First-principles data

We ran transition-state theory on r²SCAN+rVV10 on the reaction N-Hf(NH2)2(NEtMe)* + NH3 → N-Hf(NH2)3* + HNEtMe (co-reactant's ligand exchange; following N-H* + Hf(NEtMe)4 → N-Hf(NEtMe)3* + HNEtMe and then N-Hf(NEtMe)3* + NH3 → N-Hf(NH2)(NEtMe)2* + HNEtMe and then N-Hf(NH2)(NEtMe)2* + NH3 → N-Hf(NH2)2(NEtMe)* + HNEtMe; the grafted Hf is bonded to one NH and one NH2 of the surface) on (0001) surface of β-Si3N4 covered by 6.0 NH2 and 6.0 NH per nm² (1.50 nm² slab cell) (remark: this method missed its lab check on barriers) and found that its base-10 logarithm of the rate constant (s⁻¹) at 300 °C, with the adsorbed state as the initial state is 6.6 and its base-10 logarithm of the rate constant (s⁻¹) at 400 °C, with the adsorbed state as the initial state is 7.5.